First-principles data

YTaCo4B4 in P4/mmm, neutral B vacancy (4-fold site), 40-atom cell, from the pure elements by mBEEF (remark: doubtful: it includes the strain energy of another functional's geometry) -> formation energy E<sub>f</sub> 2.35 eV
alpha-molybdenum trioxide, Mn<sub>Mo</sub>, doped with 12.5% manganese by HSE06 -> computed widest gap in the density of states around E<sub>F</sub> 1.816 eV, computed electronic gap between occupied and empty levels 1.816 eV, M<sub>tot</sub> per cell 1 μB, highest spin moment of any atom 1.172 μB; vs experiment: undoped MoO3 (Pnma): band gap = 2.9 eV (crystalline)
(110)-oriented tetragonal BaAu<sub>2</sub> surface in I4<sub>1</sub>/amd, no. 141, 4.7 Å thick film by HSE06 -> vacuum work function 2.64 eV
tetragonal Hf<sub>4</sub>CoAg in P4/mmm, no. 123, Cu<sub>Ag</sub>, substitution level 1/4 by r2SCAN -> unit-cell parameter a 3.179 Å, lattice constant c 11.22 Å, mean dopant-site bond length (CN = 12) 3.019 Å, volume change per atom -1.163 %
FeAlO4 in I41md, neutral Al vacancy, 36-atom cell by r2SCAN+rVV10 (remark: not the ground state; doubtful: the moment doesn't fit the electron count, so bands are partly filled on this k-mesh) -> M<sub>tot</sub> per cell 19.67 μB, highest spin moment of any atom 2.212 μB
orthorhombic TaMn<sub>2</sub>Co<sub>3</sub> in Cmmm, no. 65 by PBEsol -> bulk modulus B<sub>0</sub> 208 GPa
rhombohedral ScGeBiTe<sub>4</sub> in R3m, no. 160, two-dimensional crystal, 1-layer slab by rev-vdW-DF2 -> hole conductivity effective mass (directional harmonic mean) 0.410 m_0
tetragonal Ca<sub>2</sub>IrPd<sub>3</sub>Ga<sub>4</sub> in P-4m2, no. 115, neutral Ir<sub>i</sub>, 30-atom cell, μ<sub>i</sub> = μ<sub>i</sub>(pure element) by PBEsol -> formation energy E<sub>f</sub> 1.21 eV